{"formula": "Ce2SbO2", "sg": "No. 139", "xc": "r²SCAN", "number of electrons in occupied 5p states per Sb atom": 3.8, "centroid of the occupied Sb 5p PDOS (EF = 0) [eV]": -1.68, "number of electrons in occupied 2p states per O atom": 4.6, "centroid of the occupied O 2p PDOS (EF = 0) [eV]": -4.70}